First-principles data

DFT (PBE) gives a substitutional strontium impurity at the yttrium site in CaCu5-type YNi₅ (1 out of 6) an a-axis lattice constant of 4.915 Å, a length of lattice vector c of 3.958 Å, an average distance from the impurity site to the 18 nearest atoms of 3.088 Å and a relative change in volume per atom of 1.074 %.

As measured, SnF4 (I4/mmm) has a = 4.048, c = 7.93 Å (SnF4 type) and a density of 4.78 g/cm³ (tetragonal). r²SCAN+D3(BJ) gives tetragonal SnF₄ [No. 139] an a-axis lattice constant of 4.072 Å, a length of lattice vector c of 7.702 Å, a calculated density of 5.062 g/cm3, a mean NN distance of 1.954 Å and a mean layer spacing of 3.851 Å.

DFT (PBEsol) predicts that a substitutional scandium impurity at the titanium site in orthorhombic HfTiGe₂Si₂ [No. 22] (25% Sc doping) has an a-axis lattice constant of 5.014 Å, a b lattice parameter of 8.576 Å, a length of lattice vector c of 8.895 Å, an average distance from the impurity site to the 10 nearest atoms of 2.836 Å and a relative change in volume per atom of 1.608 %.

r2SCAN meta-GGA predicts that Ge3C [P2/m] has an a-axis lattice constant of 6.009 Å, a b lattice parameter of 3.615 Å, a length of lattice vector c of 6.459 Å and an interaxial angle β in the conventional cell of 90.59 degrees.

DFT (PBEsol) gives a substitutional germanium impurity at the silicon site (10-fold site) in rhombohedral CoCuSi₄ [No. 166] (biaxial ε_∥ = +4.5% in (0001) ({111} in cubic indices), 1/16 substitution) an a-axis lattice constant of 4.026 Å, a length of lattice vector c of 18.25 Å, an average distance from the impurity site to the 10 nearest atoms of 2.643 Å and a relative change in volume per atom of 0.432 %.

DFT (PBEsol) predicts that a substitutional silicon impurity at the arsenic site (site 1 of 2) in tetragonal CdHfAs₂O₈ [No. 119] (1 out of 6) has an a-axis lattice constant of 6.871 Å, a length of lattice vector c of 6.167 Å, an average distance from the impurity site to the 4 nearest atoms of 1.651 Å and a relative change in volume per atom of -1.176 %.

DFT (PBE) predicts that a substitutional copper impurity at the magnesium site in tetragonal CdMg₂O₃ [No. 119] (25% Cu doping) has an a-axis lattice constant of 3.494 Å, a length of lattice vector c of 13.29 Å, an average distance from the impurity site to the 4 nearest atoms of 2.008 Å and a relative change in volume per atom of -1.073 %.

DFT (PBEsol) gives a substitutional iron impurity at the aluminum site in inverse perovskite Sc₃AlN (1 out of 7) an a-axis lattice constant of 4.373 Å, an average distance from the impurity site to the 12 nearest atoms of 3.032 Å and a relative change in volume per atom of -0.157 %.